formula	space group	case	functional	result
HgZn3TeS3	Cm	-	r²SCAN	conduction-band effective mass 0.13 mₑ
BiGaO₂S	P4mm	-	GGA-PBEsol	lowest optical phonon frequency at Γ (imaginary shown as negative) 111.5 cm⁻¹; ⟨ε∞⟩ 7.219; zero-frequency electronic refractive index (directional average) 2.687; extraordinary minus ordinary refractive index -0.316
Cs₂NaAlCl₆	Fm3̄m	-	HSE06+BSE	binding energy of the lowest zero-momentum exciton 1.068 eV; real part of the complex refractive index at 589 nm with excitonic effects 1.804
KAu₂PSe₄	I222	under 1.5 GPa	r²SCAN	calculated band gap Eg 0.88 eV
Ta₂Si (ditantalum silicide)	I4/mcm	(110)-plane biaxial strain: +1.2%	optB86b-vdW	N(E) within ~0.2 eV of EF 0.564 states/eV per atom
Al₇P₅As₂	R3m	-	HSE	calculated direct gap Eg,dir 2.967 eV
Hf₄TaW₃Si₄	I4̄2m	-	GGA-PBEsol	length of lattice vector a 5.295 Å; c-axis length 14.34 Å; mass density 12.88 g cm⁻³; mean nearest-neighbour distance 2.669 Å; minimum first-shell distance around Hf 2.715 Å; maximum first-shell Hf–neighbour separation r_max 2.742 Å
Zr₂SSeTe₂	P3m1	-	rVV10	mean atomic volume 27.8 A^3/atom